Computed values

At the r2SCAN level, orthorhombic Mo3Pt4Co (#35) shows an elastic-constant Debye temperature T_D of 340.9 K. At the r2SCAN level, PbSiGe2 (Pmm2) shows an elastic-constant Debye temperature T_D of 270.3 K.